RuO4 adsorbed on a full inhibitor layer of (dimethylamino)trimethylsilane (bound by SiMe3(NMe2) + H* → SiC3H9* + C2H7N; 0.7 per nm²) on methyl-terminated amorphous SiO₂ with residual OH (2.8 Si-CH₃ and 1.4 OH per nm²), a model of SiOCH (1.45 nm² surface unit cell, gas-phase pressure of 10 Pa) was studied in transition-state theory on ωB97M-V//r2SCAN+rVV10 (remark: not checked against measurements; one patch of a glass that a learned potential made; the slab may have a lower form; with estimated vibrations), where its log10(equilibrium coverage) of the molecularly adsorbed species at 250 °C, as a fraction of sites and with reactions neglected equals -6.6.